Computed values

Formula	System	Theory	Remark	³¹P isotropic hyperfine interaction a$_{iso}$ [MHz]	³¹P anisotropic hyperfine coupling constant b (A∥ = a + 2b) [MHz]
gallium monophosphide	Si-vacancy pair (Si$_{Ga}$–V$_{Ga}$), charge +1, spin 3/2, about Cs symmetry, nucleus: P with 4 Ga at 2.36 to 2.37 Å, 3.79 Å from the atom with the most spin, mean of 2 alike	PBEsol on HSE06 geometries	the ground state is unsure; not a gapped ground state in this method; the isotropic part lacks core polarization; in a test radical the isotropic part was over 25% off the all-electron value	10.6	6.58